Simulation summary

formula; symmetry; system; method; remark; binding energy to the dislocation (positive = attractive) at a Fermi level 0.09 eV above the VBM [eV]; binding energy to the dislocation (positive = attractive) at a Fermi level 0.36 eV above the VBM [eV]
GaSb; F-43m; Cd on Ga's site at the Sb core of the 30° Shockley partial, Burgers vector 1/6⟨112⟩, line along ⟨110⟩, glide plane (111), core structure: glide set, with its core atoms paired along the line, one defect per 17.3 Å of line; DFT (r2SCAN); "this method missed its lab check in Si; includes the potential of a charged line, which depends on the cell"; 0.42; 0.42